Computed values

4H-silicon carbide (P63mc, hexagonal), Cr_Si, 4H polytype, charge -1, spin 3/2, on the quasi-cubic site of Si, about Cs symmetry, nucleus: C with 3 Si at 1.83 to 1.86 Å and 1 Cr at 2.00 Å, 2.0 Å from the atom with the most spin, mean of 2 alike | HSE | ¹³C isotropic hyperfine parameter a_iso: -14.6 MHz | ¹³C anisotropic hyperfine parameter b (A∥ = a + 2b): -1.19 MHz | integrated spin magnetization in the atom's Voronoi volume: -0.031 electrons | atomic s spin population ρs (PAW sphere): -0.007 electrons | atomic p spin population ρp (PAW sphere): -0.040 electrons